Calculated properties

MACE-MPA-0+D3(BJ) (machine-learned potential) gives monoclinic barium strontium lead oxide (Ba3Sr2PbO6) (C2, #5) a ΔE_f of -2.55 eV/atom. PET-OMat-S (machine-learned potential) predicts that Ag2CdSnSe2Te2 (C2) has a ΔE_f of -0.29 eV/atom. r2SCAN+rVV10 gives monoclinic GePtS3Se (Pm, #6) a ΔE_f of -0.46 eV/atom. r²SCAN predicts that orthorhombic Ba-Zn-Ga-In compound Ba6Zn2GaIn3 (Immm, #71) has a ΔE_f of -0.37 eV/atom.